compound & symmetry & method & result \\
\hline
TaAlGe & No. 43 & r2SCAN & mean interband ε2 from 800 to 2500 nm 16 \\
NaAgCuF$_{6}$ & No. 102 & r2SCAN+U & nearest neighbours (Cu–F) 1.87 Å; nearest neighbours (Ag–F) 2.09 Å; nearest neighbours (Na–F) 2.18 Å \\
YSc$_{4}$Si$_{4}$ & No. 19 & r2SCAN & states at the Fermi level 0.74 per eV per atom \\
BaAgF$_{5}$ & No. 15 & r2SCAN & field gradient Vzz (Ag) -29.5 ×10²¹ V/m²; field gradient's asymmetry (Ag) 0.04; field gradient Vzz (Ba) -9.22 ×10²¹ V/m²; field gradient's asymmetry (Ba) 0.59; quadrupole coupling size (Ba) 52.6 MHz; highest NQR line (Ba) 27.8 MHz \\
MgZn$_{2}$In & No. 38 & r2SCAN & nearest neighbours (Zn–Zn) 2.54 Å; nearest neighbours (Zn–In) 2.75 Å; nearest neighbours (Mg–Zn) 2.79 Å \\
CaRhAl$_{4}$Si$_{2}$ & No. 123 & r2SCAN & interband ε2 (0.5 eV) 23; interband ε2 (0.75 eV) 27; interband ε2 (1 eV) 19; interband ε2 (1.25 eV) 24; interband ε2 (1.5 eV) 28; interband ε2 (2 eV) 23 \\
SrCu$_{2}$S$_{2}$ & No. 70 & r2SCAN & field gradient Vzz (Sr) 3.27 ×10²¹ V/m²; field gradient's asymmetry (Sr) 0.91; quadrupole coupling size (Sr) 24.1 MHz; highest NQR line (Sr) 3.74 MHz; field gradient Vzz (Cu) -2.68 ×10²¹ V/m²; field gradient's asymmetry (Cu) 0.82 \\
Pb$_{3}$Yb$_{4}$O$_{12}$ & No. 2 & r2SCAN & energy above hull 0.0 meV/atom; cohesive energy 4.99 eV/atom; density 9.74 g/cm³; formation energy with spin-orbit coupling -2.305 eV/atom \\
Y2FeGa8 & P4/mmm & r2SCAN & shear modulus 51.2 GPa; Young's modulus 126 GPa; Poisson ratio 0.23; density 6.63 g/cm³; hydrostatic bulk modulus 78.1 GPa; universal anisotropy index 0.06 \\
BaAg₂RuF₈ & #10 & r2SCAN & gap slope with pressure -37.6 meV/GPa; theoretical gap slope with log volume 1.32 eV; theoretical least direct gap slope with log volume 1.27 eV; log moment slope with log volume 0.18; hydrostatic bulk modulus 35.1 GPa \\
PdAg$_{6}$Au & No. 187 & r2SCAN & nearest neighbours (Ag–Ag) 2.85 Å; nearest neighbours (Ag–Au) 2.88 Å; nearest neighbours (Pd–Ag) 2.88 Å \\
AuSH & No. 39 & r2SCAN+rVV10 & energy above hull 0.0 meV/atom; cohesive energy 3.20 eV/atom; density 7.14 g/cm³; formation energy with spin-orbit coupling -0.112 eV/atom \\
SrCuAs2 & Cmcm & r2SCAN & mean Bader basin volume (Sr) 18.7 Å³; mean Bader basin volume (Cu) 14.5 Å³; mean Bader basin volume (As) 25.7 Å³ \\
InTeF & No. 11 & r2SCAN+rVV10 & nearest neighbours (In–F) 2.08 Å; nearest neighbours (In–Te) 2.83 Å \\
TlAgSO$_{4}$ & No. 173 & r2SCAN & distance to the next valence band 0.00 eV \\
CdGa$_{2}$Se$_{3}$S & No. 1 & r2SCAN+rVV10 shifted to the HSE06 gap & theoretical onset above band gap 0.05 eV; onset of direct absorption at 10 per μm 3.59 eV; direct absorption at 589 nm 0.00 per μm; efficiency of an ideal solar cell 0.5 μm thick by direct absorption 9.1 % \\
Mg5InGa6 & Immm & r2SCAN & electrons per atom (filled shells, In 5s) 1.2; band centre from the Fermi level (filled shells, In 5s) -5.30 eV; electrons per atom (filled shells, In 5p) 2.1; band centre from the Fermi level (filled shells, In 5p) -4.33 eV; electrons per atom (filled shells, Ga 4s) 1.4; band centre from the Fermi level (filled shells, Ga 4s) -5.87 eV \\
MgZn$_{4}$Al$_{2}$ & No. 139 & r2SCAN & electrons per atom (filled shells, Zn 3d) 10; band centre from the Fermi level (filled shells, Zn 3d) -8.00 eV; electrons per atom (filled shells, Al 3p) 3.1; band centre from the Fermi level (filled shells, Al 3p) -4.55 eV \\
BiAu$_{5}$S$_{4}$ & No. 2 & r2SCAN shifted to the HSE06 gap & theoretical onset above band gap 0.30 eV; onset of direct absorption at 10 per μm 1.79 eV; direct absorption at 589 nm 17 per μm; efficiency of an ideal solar cell 0.5 μm thick by direct absorption 16.4 % \\
Sc3Mn2RhSi3 & Amm2 & r2SCAN & mean Bader basin volume (Sc) 11.0 Å³; mean Bader basin volume (Mn) 14.6 Å³; mean Bader basin volume (Rh) 20.5 Å³; mean Bader basin volume (Si) 21.4 Å³ \\
KGdP$_{2}$O$_{7}$·2H$_{2}$O & No. 14 & r2SCAN & hole mass (along c) 21 m_e; hole mass (along b) 30 m_e \\
V2Ni6Ir & C2/m & r2SCAN & states at the Fermi level 0.97 per eV per atom \\
Na$_{2}$GeP$_{2}$ & No. 72 & r2SCAN & volume 23.1 Å³/atom \\
Mg$_{2}$Rh$_{5}$AlSi$_{2}$ & No. 127 & r2SCAN & field gradient Vzz (Mg) 0.83 ×10²¹ V/m²; field gradient's asymmetry (Mg) 0.83; quadrupole coupling size (Mg) 4.02 MHz; highest NQR line (Mg) 1.09 MHz; field gradient Vzz (Al) 0.83 ×10²¹ V/m²; field gradient's asymmetry (Al) 0.00 \\